Simulation summary

formula & space group & system & experiment & method & remark & result \\
\hline
HfZrS4 & C2/m & sheet, 2 layers & - & MACE-MPA-0+D3(BJ) (machine-learned potential) & - & cleaving energy 0.4 J m-2 \\
MoNbTe₄ & P-6m2, #187 & - & - & HSE06 hybrid DFT & - & calculated electronic band gap 0.0 eV \\
zinc-blende indium antimonide & F-43m, #216 & Pb atom occupying an In lattice site (Pb_In), 1 out of 16 & - & WC & doubtful: it includes the strain energy of another functional's geometry & ΔE_sub 0.9 eV \\
alpha-Ti & P63/mmc & (0001) surface, 11.6 Å film & work function = 4.45 eV (hcp, (0001) face) & r2SCAN meta-GGA & - & electron work function 4.6 eV \\
GeCSi₆ & R3, #146 & - & - & DFT (PBE) & - & DOS within ~0.4 eV of EF 0.151 states/eV per atom; formation energy referenced to the R-3 phases of GeSi₃ and CSi₃ 92.80 meV atom⁻¹ \\
body-centered cubic niobium & - & - & bulk modulus = 170.3 GPa (bcc, polycrystal, 298 K) & DFT (PBE) & - & K0 170 GPa \\
(010)-oriented NiPtGeSi surface & P2₁/m, #11 & 3.6 Å thick layer & - & DFT (PBE) & - & DOS within ~0.2 eV of EF 0.368 states/eV per atom \\
Zr4Nb2C3N3 & Pm & - & - & r2SCAN+rVV10 & - & DOS within ~0.4 eV of EF 0.268 states/eV per atom \\
Mn₂CsP₂ & I4/mmm, #139 & As atom occupying a P lattice site (As_P), 25% As substitution & - & DFT (PBE) & - & DOS within ~0.4 eV of EF 0.634 states/eV per atom; near-EF spin polarization -58.71 %; total spin moment ms of the cell 7.213 μ_B; highest spin magnetic moment among all atomic sites 1.752 μ_B \\
1T-Sc₂CCl₂ & - & - & - & r2SCAN+rVV10 & - & calculated electronic band gap 1.1 eV \\
BaPI & Cc & - & - & DFT (PBE) & - & volume per atom 37 Å3/atom \\
silicon carbide (SiC) & P6₃/mmc, #194 & (10-10) surface, 10.0 Å thick layer & SiC (phase not stated): work function = 3.5 eV (effective Richardson value, thermionic emission) & DFT (PBE) & - & electron work function 6.0 eV \\
Ta₃CN₂ & Amm2, #38 & - & - & DFT-LDA & - & DOS within ~0.2 eV of EF 0.219 states/eV per atom \\
(0001)-oriented ilmenite-type lithium niobate surface & - & 18.9 Å thick layer & - & r2SCAN meta-GGA & - & IP 7.0 eV \\
ordered YIn₀.₅Ga₀.₅AlN₃ & P1, #1 & - & - & r2SCAN meta-GGA & - & volume per atom 14 Å3/atom \\
(010)-oriented ordered NiGe₀.₅Si₀.₅ surface & Pmn2₁, #31 & 5.3 Å thick layer & - & DFT (PBE) & - & electron work function 4.7 eV \\
MoNbS₂Se₂ & Pm, #6 & - & - & SCAN & doubtful: it includes the strain energy of another functional's geometry & ΔHf -0.9 eV per atom \\
Si2GeSn & Pmma & As substituting for Sn, 12.5% As & - & r2SCAN+rVV10 & doubtful & DOS within ~0.4 eV of EF 0.126 states/eV per atom \\
Al3BP4 & Cm & (010) surface, 9.3 Å film & - & PBE0@PBE & - & calculated electronic band gap 2.9 eV \\
(11-20)-oriented ZnHgCdTe₃ surface & P3m1, #156 & 4.5 Å thick layer & - & DFT (PBEsol) & - & surface energy per unit area 0.2 J m-2 \\
(0001)-oriented beta-tin nitride surface & - & 8.6 Å thick layer & bulk Sn3N4 (γ, spinel, Fd-3m): band gap = 1.55 eV & RPBE & doubtful: the gap is so narrow that the bands may be crossed or inverted & calculated electronic band gap 0.1 eV \\
ordered CdTe₀.₅Se₀.₅ & P-4m2, #115 & vanadium atom occupying a Cd lattice site, 1 out of 16 & - & DFT (PBE) & - & ΔE_sub 1.1 eV \\
(110)-oriented WTiGe₂Si₂ surface & F222, #22 & 6.2 Å thick layer & - & DFT-LDA & doubtful: it includes the strain energy of another functional's geometry & surface energy per unit area 2.3 J m-2 \\
HfSeTe & P3m1, #156 & neutral Se-site vacancy (V_Se) (site 3 of 3), 36-atom host supercell, chemical potentials taken from the elemental phases & - & DFT-LDA & doubtful: it includes the strain energy of another functional's geometry & formation enthalpy 4.3 eV \\
Cu₃Se₂ & Cm, #8 & neutral Cu-site vacancy (V_Cu) (7-fold site), 30-atom simulation cell & - & r2SCAN meta-GGA & - & mean outward relaxation of the nearest neighbours around the defect -0.057 Å; largest displacement magnitude among host-lattice atoms 0.082 Å \\
Ti₈C₅ & R-3m, #166 & P atom occupying a C lattice site (P_C) (site 3 of 3), 20% P substitution & - & DFT (PBE) & - & cell length a 6.224 Å; c-axis length 15.92 Å; avg. dopant–NN distance (6 neighbors) 2.369 Å; relative variation of the volume per atom 10.21 % \\
Se₅S & C2, #5 & neutral Se-site vacancy (V_Se) (site 3 of 3), 36-atom simulation cell & - & r2SCAN+rVV10 & - & calculated widest band gap in the vicinity of the Fermi level 0.589 eV; calculated HOMO-LUMO energy gap ΔEHL 0.000 eV \\
(001)-oriented m-hafnium oxide surface & - & 7.8 Å thick layer & bulk HfO2 (monoclinic, P21/c): band gap = 5.8 eV & DFT (PBEsol) & doubtful: the cells may differ in a second way, such as a distortion that only some of them made, so their differences needn't come from the stated change & calculated electronic band gap 4.1 eV \\
diamond cubic Si & Fd-3m & - & band gap = 1.11 eV (diamond, 298 K) & DFT (PBE) & - & calculated widest band gap in the vicinity of the Fermi level 0.568 eV; calculated HOMO-LUMO energy gap ΔEHL 0.568 eV \\
Tl₃NS₃ & R3m, #160 & - & - & DFT (PBE) & - & crystal density 6.633 g/cc; average nearest-neighbor distance ⟨dNN⟩ 2.311 Å; cell length a 9.586 Å; c-axis length 6.827 Å; mean S NN distance 1.751 Å \\
Sn₃MgO₄ & I4mm, #107 & two-dimensional structure, 2-layer & - & vdW-DF-C09 & - & cleaving energy 0.5 J m-2 \\
ordered K₂Na₂OI₁.₅Cl₀.₅ & Amm2, #38 & - & - & r2SCAN meta-GGA & - & crystal density 2.774 g/cc; average nearest-neighbor distance ⟨dNN⟩ 2.559 Å; cell length a 7.423 Å; b-axis length 7.411 Å; c-axis length 15.16 Å; mean I NN distance 3.028 Å \\